formula	space group	theory	result
LiCaFeN2	C2/m	r2SCAN meta-GGA	volume 14 Å³/atom
Th2Sb3Se	P4mm	phonons alone in PBEsol, at 300 K	mean free path of electrons at 300 K 13.4 nm
BaCu2O2	Fmmm	HSE06 hybrid DFT	net moment 0.0 μB/atom
RbIn(CO3)2	C2/c	HSE06 hybrid DFT	net moment 0.0 μB/atom